DFT results

Crystal; Symmetry; Case; Theory; CBM depth below vacuum [eV]
chalcopyrite As2CdGe(110) slab; -; 8.4 Å slab; DFT (PBE); 4.27
Ge2N2O(010) slab; Cmc2_1; 11.7 Å slab; DFT (PBE); 4.98
CdSe5Zn4(100) slab; I-4m2; 8.2 Å slab; DFT-LDA; 4.23
ClIn(001) slab; Cmcm; 6.8 Å slab; r2SCAN meta-GGA; 3.08